[r2SCAN meta-GGA] Ti2AmLiO6 in Pmc21: volume = 11.1 Å³ per atom
[r2SCAN meta-GGA] YRh4In6 in I-42m: volume = 21.3 Å³ per atom